| Formula | Symmetry | Case | Method | Remark | Magnetic moment [μB per atom] | experimental value |
|---|---|---|---|---|---|---|
| Sr2VSi3 | Fddd | - | DFT-PBE | - | 0.00 | - |
| Zr2WVO8 | Cmmm | -0.5% biaxial strain in the (001) plane | DFT (r2SCAN) | - | 0.25 | - |
| MnPtPdNi | Pmmm | shear strain of +1.8% between the [001] and [100] directions | DFT (LDA) | - | 1.05 | - |
| Fe2CTe | Pmc21 | - | DFT-PBEsol | - | 0.22 | - |
| HfNbCrN3 | P3m1 | +2% uniaxial strain along [0001] | DFT (r2SCAN) | - | 0.42 | - |
| MnWSb2 | P-3m1 | - | DFT-PBEsol | doubtful: it relaxed to a cell whose proportions differ from the given one's by over 8% | 0.00 | - |
| VCo2NiSi2 | Pmc21 | - | revPBE | - | 0.32 | - |
| MnFe3Ni4 | P2/m | biaxially strained by -0.75% in the (001) plane | DFT-PBEsol | - | 1.44 | - |
| vanadium dioxide | I41/amd | - | revTPSS | - | 0.33 | - |
| Rb2Sb2Co2O7 | C2/m | - | DFT (r2SCAN) | - | 0.00 | - |
| MnFePtNi9 | Amm2 | (001) in-plane biaxial strain of +2.4%, no out-of-plane cell relaxation | DFT-PBEsol | - | 1.02 | - |
| TiV2NbO8 | C2/m | biaxially strained by +1% in the (010) plane | DFT-PBE | - | 0.25 | - |
| Pd3Ni4 | R-3m | (11-20)-layered antiferromagnetic order | DFT-PBEsol | - | 0.00 | - |
| YMnAl | P4/nmm | in the unit cell of YMnSi | DFT (LDA) | - | 0.75 | - |
| Na2MnGeS4 | I-42m | biaxially strained by -3.6% in the (110) plane | DFT-PBEsol | - | 0.00 | - |
| bismuth ferrite | R3m | under 8 GPa | DFT-PBEsol | - | 0.50 | BiFeO3 (perovskite): saturation moment per atom 0.01 μB (in a saturating field, 5 K, weak ferromagnetism of canted antiferromagnet, epitaxial film, SQUID magnetometry) |